Simulation summary

DFT (r2SCAN) run on amorphous In-Ga-Zn oxide (In:Ga:Zn = 2:2:1), O atom (bonded to 2 In and 1 Ga at 1.81 to 2.45 Å), defect-free, quenched sample 6 (remark: such values missed their lab check; a learned potential made the glass) finished: nuclear quadrupole coupling constant C_Q of ¹⁷O = 4.54 MHz, electric field gradient asymmetry parameter = 0.22
optB88-vdW//r²SCAN+rVV10 run on Pt (111), bare, HfI4 adsorbed, 1.07 nm² supercell (remark: not checked against measurements; its electronic state is in doubt) finished: adsorption energy for molecular (undissociated) adsorption, negative if favorable = -3.62 eV
optB88-vdW//r²SCAN+rVV10 run on Cu (111), bare, reaction [C5H7O2]* + Ta(NMe2)5 → NMe2* + [C5H7O2]Ta(NMe2)4* (Ta(NMe2)5 = pentakis(dimethylamido)tantalum) at a full inhibitor layer of acetylacetone (enol) (bound by Hacac → C5H7O2* + ½ H2; 2.7 per nm²), less one molecule per cell,, 1.48 nm² supercell (remark: not checked against measurements; a product has no bond to the surface, and might desorb) finished: final-state energy with products adsorbed, relative to reactants at infinite separation = -2.08 eV
rev-vdW-DF2 run on amorphous SiO₂ with 4.1 OH/nm², band of the Si-O stretch of O bonded to Hf and Si (mixed with the motion of the slab's own bonds; Hf-O stretch of O bonded to Hf and Si; one mode per cell) at the reacting site after the step O-H* + HfCl4 → O-HfCl3* + HCl, cell area 1.5 nm² (remark: such values missed their lab check in r2SCAN+rVV10; one small patch, and a learned potential made the glass; the product may have lower forms) finished: harmonic frequency ω = 1051 1/cm
vdW-DF2 run on tetrakis(dimethylamido)hafnium(IV) on the bare (111) face of rhodium, non-dissociative adsorption, θ = 1.01 nm⁻² (remark: the same calculation in r2SCAN+rVV10 missed its lab check) finished: adsorbate binding energy Eb (more negative = stronger binding) = -2.02 eV
r²SCAN+rVV10 run on Ru (0001), bare, reaction Hf(NMe2)4 → Hf(NMe2)3* + NMe2* (Hf(NMe2)4 = tetrakis(dimethylamido)hafnium) at a full inhibitor layer of N,N-dimethylaniline (bound by PhNMe2 → C8H10N* + ½ H2; 1.9 per nm²), 1.57 nm² supercell (remark: not checked against measurements; from a constrained structure, not a true saddle; the inhibitors move aside, over an unknown barrier) finished: transition-state energy relative to the separated reactants = 1.14 eV, ΔE‡ (from the adsorbed state) = 2.07 eV, ΔETS, inhibited minus uninhibited surface, each at its best site = 4.33 eV
LAK on r²SCAN geometries run on amorphous In-Ga-Zn oxide (In:Ga:Zn = 4:2:3), O atom (bonded to 2 In and 1 Zn; 2.62 Å from the defect) at an O vacancy holding two H (charge 0; as two H on metals; the missing O was bonded to 4 In; nearest metals In at 2.1 Å, In at 2.2 Å, In at 2.6 Å, In at 2.6 Å and In at 3.3 Å) (remark: such values missed their lab check; a learned potential made the glass) finished: nuclear quadrupole coupling constant C_Q of ¹⁷O = 4.21 MHz
r²SCAN-D4/SMD//B3LYP-D4 run on H₂PO₄⁻ attack on a Si(OSiH₃)(OH)₂-OSiH₃ cluster representing SiO₂ with Si–O bond rupture in aqueous medium, with 3 extra explicit water molecules and 1 M etchant, via an associative route (remark: this method missed its lab check; the change with temperature is unreliable) finished: log10 of the per-bond transition state theory rate in s⁻¹ at 80 °C in 1 M etchant = 4.2, log10 of the per-bond transition state theory rate in s⁻¹ at 160 °C in 1 M etchant = 3.8